DFT results

Calculations on an As_{Zr} center in m-ZrO2 (μ_tot(q = 0) = 1 μB, μ_tot(q = -1) = 0 μB) with HISS (remark: one charge is never the lowest (negative U); such values missed their lab check) yield a vertical emission energy for radiative capture of an electron by the defect in charge state 0 of 2.29 eV and a vertical photoionization energy for electron emission from charge state -1 of 4.96 eV. With PBEsol ΔSCF on r2SCAN+rVV10 geometries, we obtain for a C atom (in a molecule with no bond to the surface; bonded to O and 2 C; one of 4 alike) of intact adsorbed Ni(acac)2 on α-cristobalite SiO2 (101) with silanol number αOH = 4.9 nm⁻² (single silanols) (surface concentration Γ = 0.61 nm⁻²) (remark: not checked against measurements; less sure, as electrons probably drifted into a level that the hole pulls down) a core-level C 1s binding-energy shift (relative to C bonded to O and 2 C in gaseous Ni(acac)2) of 0.61 eV. Calculations on a N_{i} center in 3C-SiC (μ_tot(q = +2) = 1 μB, μ_tot(q = +1) = 0 μB) with HISS (remark: the spin is unsure; such values missed their lab check) yield a FWHM at 0 K of the luminescence from electron capture by a centre of charge +2 of 0.52 eV. Calculations on the etch step *Ni + *I → NiI(g) (the Ni is an adatom, and takes I from the terrace) on (111) surface of nickel carrying 1.2 I per nm² on the terrace (simulation cell with a 0.83 nm² cross-section parallel to the surface) with RPBE//r2SCAN+rVV10 (remark: not checked against measurements; the open-shell product is less sure) yield an energy change of reaction through to fully separated products of 2.54 eV, a product desorption energy of 2.56 eV and a product desorption energy from the most stable adsorption geometry found of 2.66 eV.